According to transition-state theory on rev-vdW-DF2//r²SCAN+rVV10, the reaction Zn(C2H5)2(g) → ZnC2H5* + C2H5* (dissociative adsorption; ZnC2H5 goes to the Sb atom and C2H5 to the In atom) at two bonded surface atoms (bare In and bare Sb) on InSb(110) clean surface (1.80 nm² cell) (remark: r2SCAN+rVV10 missed its lab check on barriers) has a log10 k (s⁻¹) for barrier crossing from the adsorbed state, 300 °C of 7.5, a log10 k (s⁻¹) for barrier crossing from the adsorbed state, 400 °C of 8.2 and a log10 k (s⁻¹) for barrier crossing from the adsorbed state, 500 °C of 8.7. At the r²SCAN+rVV10 level, the etch step (*N)2(*NH)Si(NH2) + HCl(g) + H2O(g) → (*N)2(*NH)SiCl + H2O(g) + NH3(g) (HCl replacing NH2, with H2O as the proton's relay) on β-Si3N4(0001) with 6.0 NH2 and 6.0 NH per nm² (1.50 nm² cell) (remark: not checked against measurements; a proton is already shared or passed in the adsorbed state) shows a total adsorption energy of both molecules before reaction, negative if bound of -1.77 eV. According to PBE0-D3(BJ)/SMD//B3LYP-D4 with no outer waters, [Ge(H2O)4]²⁺ + C6H4O2²⁻ = [Ge(C6H4O2)(H2O)] + 3 H2O (aqueous) (ligand, in any protonation state: catecholate) (remark: the same calculation in ωB97M-V/SMD missed its lab check; the method's mean absolute error on like measurements is 10.0 log units) has a common logarithm of the equilibrium binding constant at 25 °C of 52.2. According to r²SCAN on HSE06 geometries, a Hf–Hf defect pair (Hf_Ge–Hf_Ge) in α-quartz germanium dioxide (space group P3121, No. 152) (charge +1, spin 1/2, about C1 symmetry, nucleus: O with 1 Ge at 1.73 Å and 1 Hf at 1.92 Å, 2.68 Å from the atom with the most spin) (remark: a lower, rearranged state exists; in a test radical the isotropic part was over 25% off the all-electron value) has a ¹⁷O hyperfine coupling (Axx + Ayy + Azz)/3 of -5.45 MHz and an anisotropic ¹⁷O hyperfine coupling constant b (A∥ = a + 2b) of -8.51 MHz. At the HISS level, O_i defect in amorphous In-Zn oxide, cation ratio In:Zn = 1:1 (at a site where it rests at charge 0 as a peroxide ion, with O bonded to Zn at 1.99 Å, Zn at 2.16 Å, In at 2.21 Å, and O bonded to Zn at 2.12 Å, Zn at 2.19 Å, In at 2.30 Å) (remark: a learned potential made the glass; not checked against measurements, and a related check on crystals missed; one site in one model; includes a lasting rearrangement of the glass) shows a (-2/0) level's depth below the conduction band minimum of 1.14 eV. According to ωB97M-V/SMD//B3LYP-D4 with no outer waters, aqueous [CrO2(C4H5O6)(OH)] (tetrahedral, singlet, ligand bound by 1 alcohol O, protonated at alcohol O and carboxyl O ×2; ligand, in any protonation state: L-tartrate) has an IAO partial charge of Cr of 1.47 e, an IAO charge on the L-tartrate ligand of -0.28 e, an IAO partial charge of the OH ligand of -0.29 e, a mean intrinsic atomic orbital (IAO) charge per oxo group of -0.45 e and a max q_IAO(H) of 0.440 e. According to DFT (r2SCAN), vacancy-mediated Bi diffusion in tungsten (space group Pm-3n, No. 223) (on W's site, paired with a vacancy of W) (remark: not checked against measurements) has a migration energy along [010] of 4.05 eV, an Em (3D), upper bound of 4.09 eV, an energy of the highest solute–vacancy exchange transition state above the lowest-energy solute–vacancy pair of 2.75 eV and a solute–vacancy binding enthalpy at 0 K (positive when the pair is bound) of 1.81 eV. According to optB88-vdW//rev-vdW-DF2, the reaction Ni(CH3N(CH3)CH2C(CH3)O)(dmap)* → Ni(dmap)* + CH3N(CH3)CH2C(CH3)O* on Ni/Si-terminated NiSi(010) (axes b < a < c) (dmap: 1-dimethylamino-2-propoxide) (remark: this method puts whole depositions too far uphill) has a ΔrE for separately adsorbed species of -2.10 eV. According to DFT (r2SCAN), an O atom (bonded to 2 In and 1 Ga; 3.49 Å from the defect) at an O vacancy (charge 0; the missing O was bonded to 4 In; nearest metals In at 1.8 Å, In at 2.1 Å, In at 2.3 Å, In at 2.7 Å and Ga at 3.7 Å) in amorphous In-Ga-O with In:Ga = 2:1 (remark: such values missed their lab check; a learned potential made the glass) has a ¹⁷O C_Q of 3.39 MHz and an electric field gradient asymmetry parameter of 0.73. At the G0W0@ωB97X-D3(BJ)//ωB97X-D3(BJ) level, gaseous AlEt3 (name: triethylaluminium) (remark: not checked against measurements) shows an EB of occupied level 2 (numbered from the HOMO, degenerate levels grouped) of 11.9 eV, an EB of occupied level 3 (numbered from the HOMO, degenerate levels grouped) of 12.3 eV, an EB of occupied level 4 (numbered from the HOMO, degenerate levels grouped) of 12.7 eV, an EB of occupied level 5 (numbered from the HOMO, degenerate levels grouped) of 14.4 eV, an EB of occupied level 6 (numbered from the HOMO, degenerate levels grouped) of 14.8 eV and an EB of occupied level 7 (numbered from the HOMO, degenerate levels grouped) of 15.1 eV. According to rev-vdW-DF2, I in place of one Al atom 2.1 Å below the Al/Ru-terminated RuAl(110) surface has a perpendicular height of iodine measured from the outermost atoms of the clean surface of -2.06 Å, a shift of I from its lattice site of 0.06 Å, a nearest I–Ru separation of 2.56 Å, a nearest I–Al separation of 3.09 Å, a Bader charge of the iodine atom of 0.17 e and a maximal displacement magnitude among host atoms of 0.18 Å. According to RPBE on r²SCAN geometries, vacancy-mediated Sc diffusion in hafnium carbide (space group Fm-3m, No. 225) (on Hf's site, paired with a vacancy of Hf) (remark: not checked against measurements; a lower path may be missing; activation energies built on it missed their lab check) has a 3D migration barrier of 5.31 eV and an energy of the highest solute–vacancy exchange transition state above the lowest-energy solute–vacancy pair of 5.22 eV. At the harmonic transition-state theory on r²SCAN+rVV10//rev-vdW-DF2 level, Si2Cl6* scission to SiCl2SiCl3* + Cl* on Si-terminated PtSi (011) (axis convention b < a < c) precovered by 17.7 Pt nm⁻² (1.58 nm² cell) (remark: the same calculation in rev-vdW-DF2 missed its lab check on clean surfaces' barriers; may be too fast, as any rise to the separated fragments isn't counted) shows a log10 of the rate constant of the forward reaction in s⁻¹ at 200 °C of 9.9, a log10 of the rate constant of the forward reaction in s⁻¹ at 300 °C of 10.3, a log10 of the rate constant of the forward reaction in s⁻¹ at 400 °C of 10.5 and a log10 of the reaction probability per incident gas molecule at 300 °C of 0.0. According to r²SCAN on HSE06 geometries, W on In's site next to a vacancy of Ga in InGaZnO4 (space group P2/m) (Ga and Zn ordered in rows, charge -1, spin 1/2, on the In site with 6 O at a mean 2.19 Å, about C1 symmetry, nucleus: Ga with 5 O at 1.85 to 2.15 Å, 3.67 Å from the atom with the most spin) (remark: sensitive to the k-mesh) has a ⁶⁹Ga quadrupole coupling constant of 17.1 MHz and a local spin population from Voronoi analysis of 0.002 electrons. At the PBEsol on HSE06 geometries level, a Mg–Si defect pair (Mg_Al–Si_Al) in wurtzite aluminum nitride (space group P63mc, No. 186) (charge +1, spin 1/2, about C1 symmetry, nucleus: Al with 4 N at 1.87 to 1.91 Å, 1.91 Å from the atom with the most spin) shows a ²⁷Al quadrupolar coupling constant of 4.64 MHz and a local spin population from Voronoi analysis of -0.001 electrons. At the PBE0-D3(BJ)//ωB97X-D3(BJ) level, the gas-phase abstraction TiCpCl3 + SiCl3 → TiCpCl2 + SiCl4 (remark: the same calculation in ωB97M-V missed its lab check on transition metals' reaction enthalpies) shows a 298 K reaction enthalpy of -104.6 kJ mol⁻¹. At the r²SCAN+rVV10 level, the reaction Ta-N + HBr → Ta-Br + H-N of one molecule with one Ta-N bond in amorphous Ta3N5 network (at one 2.12 Å bond picked as typical, with the attacked Ta bonded to 6 N, and the leaving N to 4 Ta at angles of 88°, 99° and 171° to the bond) (remark: a learned potential made the glass; leaves out any barrier to the bond's final parting) shows a calculated Eg (Γ point, TS) of 1.61 eV. At the DFT (r2SCAN) level, vacancy-mediated Cd diffusion in titanium disilicide (space group Cmcm, No. 63) (on Si's site, paired with a vacancy of Si, axes a < c < b) (remark: this method missed its lab check) shows a diffusion activation energy at constant vacancy concentration of 0.86 eV. According to HSE06 on r²SCAN geometries, an O atom (bonded to 2 Ga and 1 Zn; 3.57 Å from the defect) at an O vacancy (charge 0; the missing O was bonded to 1 In, 2 Ga and 1 Zn; nearest metals Ga at 1.8 Å, In at 1.8 Å, Zn at 2.5 Å, Ga at 2.5 Å and Ga at 3.5 Å) in In-Ga-Zn oxide (amorphous, 3:2:1 metal atomic ratio) (remark: such values missed their lab check; a learned potential made the glass) has a ¹⁷O C_Q of 3.92 MHz. According to PW6B95-D3(BJ)//ωB97X-D3(BJ), the gas-phase addition W((CH3)3CN)2(N(CH3)2)2 + H2 → WH((CH3)3CNH)((CH3)3CN)(N(CH3)2)2 (remark: not checked against measurements) has an activation enthalpy ΔH‡ at 298 K for the singlet pathway from isolated reactants of 147.7 kJ mol⁻¹. According to ωB97M-V/C-PCM//B3LYP-D4, the aqueous cleavage of the Si-O bond of Si(OH)2-O in the ring Si(OH)2O(SiH2O)3 (a cluster model of SiO2) by H2F3⁻ (3 further explicit waters, etchant at 1 mol/L, associative path) (remark: this method missed its lab check; the change with temperature is unreliable) has a log10 of the Eyring rate constant per bond (s⁻¹) at 80 °C and 1 M etchant of 3.7. According to HSE06 on r²SCAN geometries, a Ga atom (bonded to 4 O; 3.54 Å from the defect) at an O vacancy with one H 2.6 Å away (charge -1; as H on metal; the missing O was bonded to 1 In and 2 Ga; the metals nearest to the vacant site are Ga at 1.4 Å, In at 1.9 Å, Ga at 2.1 Å, Zn at 3.1 Å and Ga at 3.4 Å) in In-Ga-Zn oxide (amorphous, 1:4:1 metal atomic ratio) (remark: such values missed their lab check; a learned potential made the glass; metals trap two of the electrons, and in HSE06 such forms are almost never as stable as charge +1) has a C_Q(⁷¹Ga) of -19.5 MHz. According to B3LYP-D4/C-PCM, Int2 of Ge-Si bond oxidation by H2O2(aq) in GeH2(SiH3)-SiH3, a cluster model of SiGe (6 further explicit waters, etchant at 1 mol/L, multistep oxidation; at this point: with the bond broken and nothing in its place) has a Ge(central)–Si(leaving) bond length of 4.501 Å. At the DD-RSH-CAM level, Sn substituting for Se (Sn_Se) in Ge4Se3S (space group P-1, No. 2) (an ordered alloy, on the 2i site with 3 Ge neighbours at a mean 2.57 Å) (remark: a further charge may be stable; a charge may not be stable) shows a maximum stable charge state of 4 e. At the r²SCAN ΔSCF on r²SCAN+rVV10 geometries level, a C atom (bonded to 3 H and C) of intact adsorbed Si(nPr)(OMe)3 on clean TiN(100) slab (coverage 0.56 per nm²) (remark: not checked against measurements; the hole is probably overscreened in this small cell) shows a core-level C 1s binding-energy shift (relative to C bonded to 3 H and C in gaseous Si(nPr)(OMe)3, after adding the adsorbate-free surface's work function) of -1.43 eV and a final-state (screening) part of the C 1s shift (relative to C bonded to 3 H and C in gaseous Si(nPr)(OMe)3, after adding the adsorbate-free surface's work function) of -1.71 eV. At the DFT (r2SCAN) level, 3.12 cat.% Sr-doped tetragonal Hf0.5Zr0.5O2 (P42/nmc) with 1.56% compensating plus 1.56% uncompensated vacancies on the O sites (stress-free, one quasi-random Zr16Hf15SrO62 cell) (remark: the same calculation in r2SCAN+rVV10 missed its lab check; the tetragonal cell is distorted, and is tetragonal only on average; linear only in small fields) shows an εr^S (static, mean) of 34.5, a lowest principal clamped static permittivity ε^S of 23.9, a middle principal static relative permittivity at fixed strain of 34.1 and a maximum principal static dielectric constant, strain-clamped of 45.6. According to PBEsol ΔSCF on r²SCAN+rVV10 geometries, an I atom (bonded to Ti, and to Ir of the surface) of intact adsorbed TiI4 on adsorbate-free Ir (111) facet (coverage 0.98 per nm²) (remark: not checked against measurements; partly dissociated, with a bond stretched by over 18%; at best metastable, as a reacted form is lower) has a core-level I 3d5/2 binding-energy shift (relative to I bonded to Ti in gaseous titanium tetraiodide, after adding the adsorbate-free surface's work function) of -1.02 eV. At the HISS level, As on N's site next to interstitial N in wurtzite GaN (space group P63mc) (net spin 1 μB at charge 0 and 0 μB at charge -1) (remark: the pair isn't bound at some charges; such values missed their lab check) shows a vertical emission energy for radiative capture of an electron by the defect in charge state 0 of 0.28 eV, a vertical defect-to-conduction-band transition energy, initial charge -1 of 1.50 eV, a vertical luminescence energy for valence-band hole capture, initial defect charge -1 of 2.56 eV and a vertical photoionization energy for hole emission from charge state 0 of 3.77 eV. At the ωB97M-V/SMD//B3LYP-D4 level, the aqueous cleavage of the Si-Si bond of Si(OH)2-Si on an edge of a ten-atom cage cut from silicon and capped with H, as on a (100) face (a cluster model of silicon) by HF2⁻ with NH4⁺ (3 further explicit waters, etchant at 1 mol/L, its parts already together, associative path) (remark: this method missed its lab check) shows a ΔG‡(25 °C, largest rise from reactants or any earlier minimum) of 48.4 kJ mol⁻¹ and a decadic logarithm of the Eyring–Polanyi rate per bond in s⁻¹ at 25 °C with the pre-formed etchant complex at 1 mol dm⁻³ of 4.3. At the r²SCAN on HSE06 geometries level, a F–Y defect pair (F_O–Y_Hf) in monoclinic hafnium oxide (space group P21/c, No. 14) (charge -1, spin 1/2, on the O site with 3 Hf at a mean 2.08 Å, about C1 symmetry, nucleus: Hf with 7 O at 2.07 to 2.25 Å, 3.19 Å from the atom with the most spin) shows a local spin population from Voronoi analysis of 0.159 electrons. At the DFT (r2SCAN) level, cubic zinc blende Al0.75Sc0.25N with P replacing 4.17% of the anions (stress-free, one quasi-random Al36Sc12P2N46 cell) (remark: not checked against measurements) shows an a-axis length of 4.539 Å. At the r²SCAN+rVV10 level, a surface Si atom (bonded to 3 Co and 3 Si, and to Sn of the adsorbate; 0.1 Å below the adsorbate-free surface's top heavy atom) beside intact adsorbed SnCl4 on (111)-oriented CoSi2 with a bare surface ending in the atomic planes Si, Co, Si (coverage 0.91 per nm²) (remark: partly dissociated, with a bond stretched by over 18%; at best metastable, as a reacted form is lower) shows a min. Si-Co bond distance of 2.22 Å, a largest bond length d(Si–Co) of 2.26 Å, a minimum Si–Si bond length of 2.52 Å, a maximum Si–Si bond length of 2.54 Å and a distance from surface Si to the bonded Sn atom of the adsorbate of 2.63 Å.